Task: estimate the PBEsol result for Cd6ZnS2Se5 (R3m) (-3.6% biaxial strain in the (0001) plane).
Answer: calculated electronic band gap 0.41 eV

Experimentally, TiNi (austenite, Pm-3m) has a band gap of 0 eV (metallic, no gap).
Q: What does PBEsol give for TiNi (R-3m) (remark: doubtful: it relaxed to a cell whose proportions differ from the given one's by over 8%)?
A: The calculated electronic band gap is 0.00 eV.

Task: estimate the HISS result for MnFe3B4 (Cm).
Answer: calculated electronic band gap 0.00 eV

Q: What does LDA give for MgIr2C6 (Cmmm)?
A: The calculated electronic band gap is 0.00 eV.

Task: estimate the TPSS result for K6AsBi (P-6m2) (+0.5% biaxial strain in the (10-10) plane).
Answer: calculated electronic band gap 0.15 eV

Q: What does r2SCAN give for BaIn4Sb2 (C2/m) (+2.25% shear strain between [001] and [010])?
A: The calculated electronic band gap is 0.00 eV.

Task: estimate the SOGGA11 result for Co5NiAl6 (Cmmm).
Answer: calculated electronic band gap 0.00 eV

Q: What does PBEsol give for SnGe3Pb6 (R3m)?
A: The calculated electronic band gap is 0.00 eV.